Computed values

SrMgSn2 in Pnma, #62 by DFT (r2SCAN) -> average QTAIM charge of Sr 1.38 e, average QTAIM charge of Mg 1.42 e, average QTAIM charge of Sn -1.40 e
NaPbVO5 in C2/c, #15 by hybrid DFT (HSE06) -> calculated Eg (direct) 2.85 eV, calculated Eg (with SOC) 2.86 eV, calculated minimum direct band gap with spin-orbit coupling 2.86 eV
BiCoPdO6 in P-31c, #163 by r2SCAN+U -> average QTAIM charge of Bi 2.51 e, average QTAIM charge of Co 1.58 e, average QTAIM charge of Pd 1.59 e, average QTAIM charge of O -0.94 e
SrLaCuGaO5 in Cc, #9 by DFT (r2SCAN) -> hole effective mass along the b axis 0.32 m_0, c-axis hole effective mass 0.69 m_0
NpBr3·6H2O in P2/c, 237Np Mössbauer spectrum by r2SCAN+rVV10 -> Np Mössbauer isomer shift with respect to NpAl2 33 mm/s
Ni2Rh2Zn3 in C2/m by DFT (r2SCAN) -> minimum Ni–Ni interatomic distance 2.45 angstrom, dNN(Ni–Zn) 2.48 angstrom, dNN(Ni–Rh) 2.51 angstrom, dNN(Rh–Zn) 2.55 angstrom
cobalt ditelluride in P6_3mc, #186 by r2SCAN+rVV10 -> small-sphere absorption in water over the 400–700 nm range 17 μm²/μm³, small-sphere absorption in water over the 700–1350 nm range 6.3 μm²/μm³
Cu6GaSn in P-6m2, #187 by DFT (r2SCAN) -> Fermi-level DOS including spin-orbit effects 0.30 per eV per atom
NiRu5 in Amm2, #38 by DFT (r2SCAN) -> mean atomic volume 13.1 Å3/atom
LaRhPt in P-6m2 by DFT (r2SCAN) -> plasma frequency 1.65 eV, root-mean-square Fermi velocity 3.89 ×10⁵ m/s, product of resistivity and mean free path 81.6 ×10⁻¹⁶ Ω m², smallest intraband plasma frequency 1.55 eV, largest intraband plasma frequency 1.82 eV, ρλ product along the best axis 71.4 ×10⁻¹⁶ Ω m²
GdBiV2O8 in I-4m2 by DFT (r2SCAN) -> magnitude of the Gd spin magnetic moment with spin-orbit coupling 6.86 μB, net spin moment μS from a spin-orbit calculation 6.97 μB per formula unit
BaAu12Ga6 in R-3m by DFT (r2SCAN) -> dNN(Au–Ga) 2.59 angstrom, dNN(Ba–Au) 3.38 angstrom
Sc2AuN in Cmcm, #63 by DFT (r2SCAN) -> net spin moment μS from a spin-orbit calculation 0.28 μB per formula unit
SrMg3Pt2 in C2/m, #12 by DFT (r2SCAN) -> Fermi-level DOS including spin-orbit effects 0.38 per eV per atom
Cs2Rb2TeSe in P4mm, #99 by r2SCAN+rVV10 -> mean Bader atomic volume of cesium 42.1 Å^3, mean Bader atomic volume of rubidium 32.6 Å^3, mean Bader atomic volume of tellurium 66.1 Å^3, mean Bader atomic volume of selenium 54.0 Å^3
TaMo in P2_1/m, #11 by DFT (r2SCAN) -> calculated E_gap 0.00 eV
K3NaVBr6 in R-3m, #166 by r2SCAN+U+rVV10 -> calculated Eg (direct) 3.15 eV
Rb2KGdCl6 in Fm-3m by r2SCAN+rVV10 -> principal EFG component Vzz at the Rb site 0.00 ×10²¹ V/m², principal EFG component Vzz at the K site 0.00 ×10²¹ V/m², principal EFG component Vzz at the Gd site 0.00 ×10²¹ V/m², principal EFG component Vzz at the Cl site 1.21 ×10²¹ V/m², asymmetry parameter of the electric field gradient at Cl 0.00, magnitude of e²qQ/h at the Cl site 2.40 MHz
Ni2PtGe in Cmcm, #63 by DFT (r2SCAN) -> reflectance (λ = 450 nm) 47 %, reflectance (λ = 550 nm) 54 %, reflectance (λ = 633 nm) 58 %, reflectance (λ = 650 nm) 58 %
UPSe in P4/nmm, #129 by DFT (r2SCAN) -> reflectance (λ = 450 nm) 31 %, reflectance (λ = 550 nm) 30 %, reflectance (λ = 633 nm) 38 %, reflectance (λ = 650 nm) 39 %
SrZnPF in P4/nmm by DFT (r2SCAN) -> mean Bader atomic volume of strontium 17.2 Å^3, mean Bader atomic volume of zinc 13.4 Å^3, mean Bader atomic volume of phosphorus 28.1 Å^3, mean Bader atomic volume of fluorine 14.0 Å^3
Y6C2TeS3 in C2/m, #12 by DFT (r2SCAN) -> calculated Eg (with SOC) 0.00 eV
CuHF3 in P2_1/c, #14 by DFT (r2SCAN) -> dNN(H–F) 1.05 angstrom, dNN(Cu–F) 1.90 angstrom
RbPdAs in C2/m, #12 by r2SCAN+rVV10 -> dNN(Pd–As) 2.46 angstrom, dNN(Rb–Pd) 3.12 angstrom